{"formula": "Mo3 S8 W1", "sg": "Pmm2, orthorhombic", "case": "under biaxial strain of +3% in the (010) plane, other dimensions fixed", "xc": "optB86b-vdW", "directionally averaged hole effective mass (harmonic mean) [m₀]": 0.686}
{"formula": "B1 In1 N2", "sg": "R3m, rhombohedral", "case": "at p = 2.5 GPa", "xc": "HSE06@PBE", "calculated bandgap energy [eV]": 1.9}
{"formula": "Cs2Na4Ni2O5", "sg": "P42/mnm", "xc": "r2SCAN meta-GGA", "calculated E_CBM − E_VBM over the mesh k-points only (may exceed the true E_g, taken as 0 if below 0.1 eV) [eV]": 0.91}
{"formula": "In2AsSb", "sg": "P3m1", "xc": "optB88-vdW", "lowest optical phonon frequency at Γ (imaginary shown as negative) [cm⁻¹]": 30.47}